BaSrAg4Sn2S4Se4 [P2] / PBEsol / energy of mixing ΔE$_{mix}$ (reference states: BaAg$_2$SnS$_2$Se$_2$ and SrAg$_2$SnS$_2$Se$_2$, both in space group C2): -0.707 meV per atom